According to HSE06, B on Al's site next to interstitial N in wurtzite AlN (P63mc) (charge 0, spin 1/2, about Cs symmetry, nucleus: N with 1 N at 1.36 Å and 3 Al at 1.88 to 1.94 Å, 1.36 Å from the atom with the most spin) has a principal ¹⁴N hyperfine value (smallest in size) of -8.10 MHz, a principal ¹⁴N hyperfine value (middle in size) of -8.79 MHz, a principal ¹⁴N hyperfine value (largest in size) of 32.1 MHz and a core-polarization part of the isotropic ¹⁴N hyperfine coupling of -12.7 MHz.
According to HSE06, a Hg<sub>Si</sub> center in beta-Si<sub>3</sub>N<sub>4</sub> (charge +1, spin 3/2, about C1 symmetry, nucleus: N with 2 Si at 1.71 to 1.73 Å and 1 Hg at 2.06 Å, 3.45 Å from the atom with the most spin) (remark: the ground state is unsure) has a principal ¹⁴N hyperfine value (smallest in size) of -0.81 MHz, a principal ¹⁴N hyperfine value (middle in size) of -3.38 MHz, a principal ¹⁴N hyperfine value (largest in size) of 27.8 MHz and a core-polarization part of the isotropic ¹⁴N hyperfine coupling of -11.1 MHz.
According to HSE06, Mn<sub>Ga</sub>-V<sub>Ga</sub> in hexagonal GaN (charge -3, spin 2, about Cs symmetry, nucleus: N with 1 Mn at 1.83 Å and 2 Ga at 1.87 Å, 1.83 Å from the atom with the most spin) (remark: may be spin-contaminated) has a principal ¹⁴N hyperfine value (smallest in size) of 2.91 MHz, a principal ¹⁴N hyperfine value (middle in size) of 4.50 MHz, a principal ¹⁴N hyperfine value (largest in size) of -10.1 MHz and a core-polarization part of the isotropic ¹⁴N hyperfine coupling of 3.75 MHz.
At the HSE06 level, N<sub>O</sub>-Nb<sub>Hf</sub> in monoclinic HfO<sub>2</sub> (P2<sub>1</sub>/c) (charge -1, spin 1/2, on the O site with 4 Hf at a mean 2.20 Å, about C1 symmetry, nucleus: N with 1 Nb at 2.12 Å and 3 Hf at 2.12 to 2.17 Å, part of the defect, 2.12 Å from the atom with the most spin) shows a principal ¹⁴N hyperfine value (smallest in size) of 0.69 MHz, a principal ¹⁴N hyperfine value (middle in size) of -3.18 MHz, a principal ¹⁴N hyperfine value (largest in size) of -3.51 MHz and a core-polarization part of the isotropic ¹⁴N hyperfine coupling of -0.13 MHz.
According to HSE06, C<sub>N</sub>-C<sub>N</sub> in h-BN (P6<sub>3</sub>/mmc) (at the measured lattice, charge -1, spin 1/2, about C2v symmetry, nucleus: N with 3 B at 1.41 to 1.45 Å, 2.58 Å from the atom with the most spin) has a principal ¹⁴N hyperfine value (smallest in size) of -0.71 MHz, a principal ¹⁴N hyperfine value (middle in size) of -0.97 MHz, a principal ¹⁴N hyperfine value (largest in size) of -1.73 MHz and a core-polarization part of the isotropic ¹⁴N hyperfine coupling of 0.34 MHz.